DFT results

[r²SCAN+rVV10] CuSi2P3 in Imm2: E_f = -0.3 eV/atom
[r²SCAN+rVV10] K2TeBr2Cl4 in I4/m: E_f = -1.4 eV/atom
[r2SCAN] IrSnAs in Pmn21: E_f = -0.3 eV/atom
[r2SCAN] ScMgH4 in R-3m: E_f = -0.5 eV/atom
[r2SCAN] CaSO4 in Cmcm: E_f = -2.4 eV/atom; vs lab value: formation enthalpy = -1432.7 kJ/mol (anhydrous, 298 K)
[r²SCAN+rVV10] Ag2MgHfS4 in P2/m: E_f = -1.1 eV/atom
[r2SCAN] Ca2RuH4 in I4/mmm: E_f = -0.6 eV/atom
[r2SCAN] ScOCl in P4/nmm: E_f = -3.2 eV/atom; vs lab value: ScOCl (Pmmn): formation enthalpy = -957.3 kJ/mol (298 K)
[rev-vdW-DF2] ScKrF3 in Pm-3m: E_f = -3.1 eV/atom
[r²SCAN+rVV10] NaBe2(BO3)F2 in Ccc2: E_f = -2.9 eV/atom
[r2SCAN] TlScOF2 in P4/mmm: E_f = -3.1 eV/atom
[r2SCAN] AcAu2Si2 in I4/mmm: E_f = -0.6 eV/atom
[r²SCAN+rVV10] AgBrF4 in C2/m: E_f = -1.1 eV/atom
[r²SCAN+rVV10] Zr2S in P63/mmc: E_f = -1.2 eV/atom
[r2SCAN] Hf6CoBi2 in P-62m: E_f = -0.3 eV/atom
[r2SCAN] Na3NbO4 in R3m: E_f = -2.3 eV/atom
[r2SCAN] YZrS2 in P63/mmc: E_f = -1.9 eV/atom
[r2SCAN] SrPtP in P63/mmc: E_f = -1.2 eV/atom
[r2SCAN] AgCu2Se2 in P-421m: E_f = -0.2 eV/atom
[r²SCAN+rVV10] Ba2Ag2I in R-3m: E_f = -0.8 eV/atom
[r2SCAN] NaCu2ZnS3 in R3m: E_f = -0.7 eV/atom
[rev-vdW-DF2] SnGeI4 in P21/m: E_f = -0.4 eV/atom
[r2SCAN] LiZn2 in Cmcm: E_f = -0.2 eV/atom
[r2SCAN] FeNiBe3 in Cmcm, no spin: E_f = -0.1 eV/atom
[r2SCAN] CuZr3Te6 in P31m, no spin: E_f = -0.9 eV/atom
[r2SCAN] Sc2W2AlC2N in P63/mmc: E_f = -0.3 eV/atom
[r²SCAN+D4] LaI3 in Cmcm: E_f = -1.8 eV/atom; vs lab value: formation enthalpy = -699 kJ/mol (298 K)
[r2SCAN] BaAgCu3S3 in Cmcm: E_f = -0.7 eV/atom
[r2SCAN] W2Os5BeB2 in P4/mbm: E_f = -0.2 eV/atom
[r2SCAN] Fe7Ir in Im-3m: E_f = -0.1 eV/atom
[HSE06] Mg2Ti3B2O4 in R-3m: E_f = -2.2 eV/atom
[r²SCAN+rVV10] SnTe in P63/mmc: E_f = -0.2 eV/atom; vs lab value: SnTe (NaCl structure (B1), Fm-3m): formation enthalpy = -61.2 kJ/mol, or -0.317 eV/atom (298 K)